a search for hops corrected in HSE06 (with a learned potential, which alone relaxed some or all structures) gives rhombohedral AlSc3O6 (space group R3) (ion: Cu, by: interstitial, directions: 1) a migration barrier for interstitial Cu along the easiest path, by HSE06 of 1.083 eV.
HSE06 (on a learned potential's structures, which DFT didn't relax again where its forces were small, with any size correction from that potential's own relaxations, and in HSE06's lattice) gives monoclinic Cr3LiO8 (space group C2/m) (ion: Cu, by: interstitial, directions: 1) a migration barrier for interstitial Cu along the easiest path, by HSE06 of 0.871 eV.
HSE06 (on a learned potential's structures, which DFT didn't relax again where its forces were small, with any size correction from that potential's own relaxations, and in HSE06's lattice) gives GaOF (space group P41212) a migration barrier for interstitial Cu along the easiest path, by HSE06 of 0.057 eV.
HSE06 (on a learned potential's structures, which DFT didn't relax again where its forces were small, with any size correction from that potential's own relaxations, and in HSE06's lattice) predicts that monoclinic Nb2Ca2O7 (space group P21) has a migration barrier for interstitial Cu along the easiest path, by HSE06 of 0.263 eV.
HSE06 (on a learned potential's structures, which DFT didn't relax again where its forces were small, with any size correction from that potential's own relaxations, and in HSE06's lattice) predicts that orthorhombic ScLaO3 has a migration barrier for interstitial Cu along the easiest path, by HSE06 of 0.411 eV.
HSE06 (on a learned potential's structures, which DFT didn't relax again where its forces were small, with any size correction from that potential's own relaxations, and in HSE06's lattice) predicts that geikielite (TiMgO3) (ion: Cu, by: interstitial, directions: 1) has a migration barrier for interstitial Cu along the easiest path, by HSE06 of 1.007 eV.